Calculated properties

| compound | system | functional | remark | binding-energy shift ΔEb of the O 1s photoemission peak after adding the work function of the surface without adsorbates, taking O attached to H and C in gas-phase CF3COOH as zero [eV] | initial-state part of the O 1s shift (relative to O bonded to H and C in gaseous CF3COOH, after adding the adsorbate-free surface's work function) [eV] | final-state (screening) part of the O 1s shift (relative to O bonded to H and C in gaseous CF3COOH, after adding the adsorbate-free surface's work function) [eV] |
|---|---|---|---|---|---|---|
| Ru(0001), with a full layer of H in fcc hollows | O atom (in C2H2F3O2; bonded to H and C) of reacted CF3COOH (turned into C2H2F3O2 (with H from the slab, on Ru)), coverage 0.99 per nm² | r2SCAN ΔSCF on r2SCAN+rVV10 geometries | not checked against measurements; other products may be lower | -3.29 | -1.05 | -2.24 |